Simulation summary

Within r²SCAN+SOC, CdS$_2$O$_3$·2H$_2$O (space group P2$_1$/c) is found to have a band gap E$_g$ including spin-orbit coupling (r2SCAN) of 3.94 eV.

Within r2SCAN, Sc$_4$FeIn (space group C2/c) is found to have a density of states at the Fermi energy of 0.86 per eV per atom.